Calculated properties

## gaseous W(iPr)F5, name: pentafluoro(isopropyl)tungsten
G0W0@ωB97X-D3(BJ)//ωB97X-D3(BJ) results
remark: not checked against measurements
binding energy of occupied level 13 counted down from the HOMO, degenerate levels counted once: 17.3 eV
binding energy of occupied level 14 counted down from the HOMO, degenerate levels counted once: 17.5 eV
binding energy of occupied level 15 counted down from the HOMO, degenerate levels counted once: 17.9 eV
binding energy of occupied level 16 counted down from the HOMO, degenerate levels counted once: 18.3 eV
binding energy of occupied level 17 counted down from the HOMO, degenerate levels counted once: 20.1 eV
binding energy of occupied level 18 counted down from the HOMO, degenerate levels counted once: 23.1 eV